When ScTaS4 (P2/m) (+2.4% biaxial strain in the (100) plane, other dimensions held) is calculated with HISS+SOC, the theoretical VBM–CBM gap is 1.32 eV. We ran HSE06 on PbTaNbV2O11 (R3m, #160) (-2% (0001) biaxial strain) and found that its theoretical VBM–CBM gap is 3.83 eV. When Ag3Ge (Pmmn, #59) is calculated with PBEsol, the theoretical VBM–CBM gap is 0.00 eV. When PbHg2ZnTe4 (P-4m2) is calculated with HSE06, the theoretical VBM–CBM gap is 0.79 eV.